First-principles data

r²SCAN gives ZrFeAl₄ (Pmma) (remark: With all its spins parallel, the crystal lies 16 meV per spin above this order in r2SCAN, which is far less than in the model. So its spins don't follow the model, and none of these values can be relied on) a mean Fe spin magnetic moment including the spin polarization it induces of 0.63 μ_B.
r²SCAN predicts that YFe₂Si₃ (Cmcm) has a mean Fe spin magnetic moment including the spin polarization it induces of 1.37 μ_B.
r2SCAN+U+rVV10 predicts that BaMnCl6 (C2/c) has a mean Mn spin magnetic moment including the spin polarization it induces of 3 μ_B.
r²SCAN gives Cr2O3 (R-3c) a mean Cr spin magnetic moment including the spin polarization it induces of 2.85 μ_B.
r2SCAN+U+rVV10 predicts that MnAl₂I₈ (C2/m) has a mean Mn spin magnetic moment including the spin polarization it induces of 5 μ_B.
r2SCAN+U predicts that Tb₂Cu(SO₄)₂(TeO₃)₂ (P-1) has a mean Cu spin magnetic moment including the spin polarization it induces of 1 μ_B.
r²SCAN predicts that Ti₆PtZn (Pm-3) has a mean Ti spin magnetic moment including the spin polarization it induces of 0.50 μ_B.
r2SCAN+U gives EuCd₂Sb₂ (P-3m1) a mean Eu spin magnetic moment including the spin polarization it induces of 6.98 μ_B.
r2SCAN+U predicts that CsNiPdF₅ (Imma) has a mean Ni spin magnetic moment including the spin polarization it induces of 2 μ_B.
r2SCAN+U+rVV10 predicts that WMo₂Br₁₂ (P-31m) has a mean Mo spin magnetic moment including the spin polarization it induces of 3 μ_B.
r²SCAN gives PdCrSnO₆ (P4₂nm) a mean Cr spin magnetic moment including the spin polarization it induces of 2 μ_B.
r²SCAN predicts that BaCuO₂ (barium cuprate) (Cmcm) has a mean Cu spin magnetic moment including the spin polarization it induces of 1 μ_B.